Calculated properties

AlTiSbO6 (#102)
functional: r2SCAN meta-GGA
theoretical density: 5.25 g/cm³
E_compound − E_competing phases: 11 meV atom⁻¹
cohesive energy E_c: 5.74 eV atom⁻¹

TaSiAs (#129)
functional: r2SCAN meta-GGA
theoretical density: 9.78 g/cm³
E_compound − E_competing phases: -50 meV atom⁻¹
cohesive energy E_c: 5.68 eV atom⁻¹
N(E_F): 0.24 per eV per atom

InTaCl3 (R3)
functional: r2SCAN meta-GGA
theoretical density: 4.90 g/cm³
E_compound − E_competing phases: 79 meV atom⁻¹
cohesive energy E_c: 4.06 eV atom⁻¹
N(E_F): 0.09 per eV per atom

C22H3 (#2), NSP calculation
functional: r²SCAN+rVV10
theoretical density: 2.17 g/cm³
cohesive energy E_c: 7.06 eV atom⁻¹

LiAl3O4(OH)2 (R3m)
functional: r2SCAN meta-GGA
theoretical density: 3.32 g/cm³
E_compound − E_competing phases: 25 meV atom⁻¹
cohesive energy E_c: 5.47 eV atom⁻¹

vanadium tungsten oxide VWO4 (#12)
functional: r²SCAN+U
theoretical density: 6.54 g/cm³
E_compound − E_competing phases: 56 meV atom⁻¹

mercury zinc sulfide Hg11ZnS12 (#1)
functional: r2SCAN meta-GGA
theoretical density: 7.32 g/cm³
E_compound − E_competing phases: 51 meV atom⁻¹
cohesive energy E_c: 2.00 eV atom⁻¹

PtSbSe (P213)
functional: r²SCAN+rVV10
theoretical density: 10.21 g/cm³
E_compound − E_competing phases: 14 meV atom⁻¹
cohesive energy E_c: 4.35 eV atom⁻¹
N(E_F): 0.42 per eV per atom

L10 FeNi (P4/mmm)
functional: OFR2
theoretical density: 8.74 g/cm³
N(E_F): 0.57 per eV per atom
expt.: FeNi (tetrataenite, P4/mmm): density 8.28 g/cm³

intermetallic Hf4Ta3Mo4Os (#12)
functional: r2SCAN meta-GGA
theoretical density: 13.76 g/cm³
E_compound − E_competing phases: 2 meV atom⁻¹
cohesive energy E_c: 6.91 eV atom⁻¹
N(E_F): 0.52 per eV per atom

MgV2B6 (P6/mmm)
functional: r2SCAN meta-GGA
theoretical density: 4.23 g/cm³
E_compound − E_competing phases: 25 meV atom⁻¹
cohesive energy E_c: 5.93 eV atom⁻¹
N(E_F): 0.36 per eV per atom

HgIn2O2IBr2 (#2)
functional: r²SCAN+rVV10
theoretical density: 5.50 g/cm³
E_compound − E_competing phases: 43 meV atom⁻¹
cohesive energy E_c: 3.18 eV atom⁻¹